Calculated properties

Crystal  System  Functional  Remark  Result
pair of neutral Ca and Pt atoms in vacuum  classical trajectories on the repulsive branch of the lowest potential curve found, at the stated c.m. energy  scalar-relativistic PBE0  not checked against measurements  momentum-transport cross section for collisions at 100 eV 4.19 Å²; momentum-transport cross section for collisions at 300 eV 2.69 Å²; momentum-transport cross section for collisions at 1000 eV 1.52 Å²; momentum-transport cross section for collisions at 3000 eV 0.801 Å²
gas-phase reaction SiBr2I2 → SiBrI2 + Br  -  ωB97M-V//PBE0-D3(BJ) in PySCF  not checked against measurements  ΔH_298K of reaction 352.3 kJ mol⁻¹